Calculated properties

With r2SCAN, we obtain for Lu₁₀Mn₁₂CuC₁₈ (No. 217) (remark: the magnetic order is undecided) a maximum local moment m_max of 1.69 μ_B, a saturation magnetisation μ_0M_s of 0.02 T, an unsigned degree of spin polarisation at EF of 40 % and a FM stabilisation energy against the most favourable competing order of -143 meV per magnetic atom.
With r2SCAN, we obtain for CrN (F-43m) a maximum local moment m_max of 1.80 μ_B, a saturation magnetisation μ_0M_s of 1.17 T, an unsigned degree of spin polarisation at EF of 3 % and a FM stabilisation energy against the most favourable competing order of 19 meV per magnetic atom. In experiments on CrN (NaCl type), the ordered moment is 2.4 μB (for Cr, low temperature, neutron diffraction).
Calculations on Ca₂FeNbO₆ (No. 146) with r2SCAN+U yield a maximum local moment m_max of 3.95 μ_B, a saturation magnetisation μ_0M_s of 0.00 T and a FM stabilisation energy against the most favourable competing order of -1 meV per magnetic atom.
With r2SCAN, we obtain for Ti₃Bi (No. 223) a maximum local moment m_max of 0.62 μ_B, a saturation magnetisation μ_0M_s of 0.41 T, an unsigned degree of spin polarisation at EF of 2 % and a FM stabilisation energy against the most favourable competing order of 19 meV per magnetic atom.
With r2SCAN+U, we obtain for Li₃V₂O₅ (No. 11) a maximum local moment m_max of 1.46 μ_B, a saturation magnetisation μ_0M_s of 0.00 T and a FM stabilisation energy against the most favourable competing order of -34.6 meV per magnetic atom.
Calculations on Gd₆PdAl₃ (No. 71) with r2SCAN yield a maximum local moment m_max of 7.58 μ_B, a saturation magnetisation μ_0M_s of 2.11 T, an unsigned degree of spin polarisation at EF of 28 % and a FM stabilisation energy against the most favourable competing order of 32 meV per magnetic atom.
With r2SCAN, we obtain for Fe₃Co₃Ge₂ (No. 224) a maximum local moment m_max of 2.96 μ_B, a saturation magnetisation μ_0M_s of 1.41 T, an unsigned degree of spin polarisation at EF of 27 % and a FM stabilisation energy against the most favourable competing order of 116 meV per magnetic atom.
Calculations on Ba₃Ti₂Os₂O₁₂ (No. 224) with r2SCAN yield a maximum local moment m_max of 1.13 μ_B, a saturation magnetisation μ_0M_s of 0.00 T, an unsigned degree of spin polarisation at EF of 0.0 % and a FM stabilisation energy against the most favourable competing order of -167.5 meV per magnetic atom.